Ti5MoC6 in C2/m by DFT (r2SCAN) => field gradient Vzz (Mo) 0.52 ×10²¹ V/m², field gradient's asymmetry (Mo) 0.22, quadrupole coupling size (Mo) 0.274 MHz, highest NQR line (Mo) 0.082 MHz